We ran r²SCAN on orthorhombic TeO3 (tellurium trioxide) [Pnna] and found that its high-frequency relative permittivity is 3.79, its ionic dielectric constant ε_ion is 4.85, its refractive index (RI) is 1.95, its optical birefringence is 0.155, its below-gap reflectance is 0.103 and its high-frequency polarizability α_∞ is 5.96 Å³ per formula unit.

When triclinic Cu3AuS2 [P1] is calculated with r²SCAN, the specific heat capacity at constant volume c_V (T = 298 K) is 0.306 J/g·K.

We ran r2SCAN+rVV10 and r2SCAN on orthorhombic BaHgGeSe4 [Ama2] (remark: signs depend on the cell's orientation) and found that its e15 is -0.16 C/m², its e24 is -0.13 C/m², its e31 is -0.10 C/m², its e32 is -0.18 C/m² and its e33 is -0.16 C/m².

When holes in the valence band of rhombohedral Zn3InGaO6 [R3m] is calculated with HSE06+SOC, the thermoelectric power at 300 K and a carrier density of 1e+18 cm⁻³ is 638 μV K⁻¹, the thermoelectric power at 300 K and a carrier density of 1e+19 cm⁻³ is 440 μV K⁻¹, the thermoelectric power at 300 K and a carrier density of 1e+20 cm⁻³ is 242 μV K⁻¹ and the thermoelectric power at 300 K and a carrier density of 1e+21 cm⁻³ is 63 μV K⁻¹.